Calculated properties

Task: estimate the MVS result for SmNiRuGe2 (I-4m2) (at 3 GPa).
Answer: D(E) averaged from about 0.2 eV below to about 0.2 eV above E<sub>F</sub> 1.171 states/eV per atom, spin polarization near the Fermi level 64.01 % and highest spin moment of any atom 5.337 μB

Task: estimate the HSE06 result for cubic U-Ti compound UTi<sub>2</sub> (No. 227).
Answer: D(E) averaged from about 0.2 eV below to about 0.2 eV above E<sub>F</sub> 1.172 states/eV per atom

Task: estimate the HSE06 result for trigonal gold indium antimonide Au<sub>2</sub>In<sub>2</sub>Sb (No. 156) (3 GPa).
Answer: D(E) averaged from about 0.2 eV below to about 0.2 eV above E<sub>F</sub> 0.319 states/eV per atom

Measurements on MnTe2 (cubic, Pa-3) find an ordered moment of 5 μB (for Mn, 4.2 K).
Q: What does PBEsol+SOC give for orthorhombic manganese telluride MnTe<sub>2</sub> (No. 58)?
A: The D(E) averaged from about 0.2 eV below to about 0.2 eV above E<sub>F</sub> is 0.364 states/eV per atom, the highest spin moment of any atom is 1.522 μB and the highest atom-resolved orbital moment m<sub>L</sub> in absolute value is 0.031 μB.